* LiTlO (P63mc): MACE-MPA-0+D3(BJ) (machine-learned potential) E − E(Pmmn) 100.0 meV per atom
* PtCu (Pm-3m): LDA (remark: doubtful: it includes the strain energy of another functional's geometry) E − E(Pmmn) -21.94 meV per atom
* ordered Mg0.5Zn0.5O (#166): MACE-MPA-0 (machine-learned potential) E − E(Pmmn) -0.56 meV per atom